Simulation summary

Compound & Case & Theory & Remark & Mean absolute ⁷¹Ga quadrupolar coupling constant C_Q over all sites [MHz] & Mean absolute ⁷¹Ga C_Q of the 22 GaO4 sites [MHz] \\
\hline
InGaZnO$_4$ in a low-density amorphous state at 5.24 g/cm³ & 24 Ga atoms, defect-free, quenched sample 4 & HSE06 on r²SCAN geometries & such values missed their lab check; a learned potential made the glass & 16.4 & 16.4 \\